DFT results

| compound | space group | theory | remark | spontaneous magnetization [T] | energy advantage of parallel spin alignment over the best alternative arrangement [meV per magnetic atom] |
|---|---|---|---|---|---|
| monoclinic CaSmCuCoO6 | #8 | r²SCAN | 4f moments left out | 0.33 | 41 |